Calculations on the SWSe/SeWS bilayer of Janus WSSe in the AbA BcB configuration (vertical pressure P$_{z}$ = 2 GPa, site labels in bottom-up order, uppercase anions) with r2SCAN+rVV10 (remark: not checked against measurements) yield an interlayer spacing between the facing atomic planes of 3.109 Å, an electrostatic potential step (vacuum above minus below) of -57.6 mV, an interlayer shear mode of rigid layers of 19.0 cm-1, an interlayer breathing mode of rigid layers of 35.2 cm-1, a splitting of the top two valence bands at K of 74 meV and a mean electrostatic potential at the upper layer's atoms minus the lower's of -55.3 mV.